Simulation summary

With DFT-PBEsol, we obtain for a thin film exposing the (100) face of CoNiPt2 (thickness ≈ 9 Å, indexed as {110} in the underlying tetragonal cell, Ru substituted for the outermost Pt) a density of electronic states g(E) within roughly 0.2 eV on either side of the Fermi level of 1.531 states/eV per atom, a spin polarization near EF of -20.73 % and a highest spin moment of any atom of 1.940 μB. With MACE-MPA-0 (machine-learned potential), we obtain for a neutral palladium-on-zinc antisite (Pd_Zn) (4-fold site) in Pd2Sr2Zn3 (space group C2/m) (28-atom supercell, referenced to the pure elements) an E_form of -0.20 eV.